At the PBEsol level, the calcium magnesium antimonide CaMg2Sb2 (P-3m1) (remark: without LO-TO splitting) shows a highest Γ-point phonon frequency of 244 cm^-1.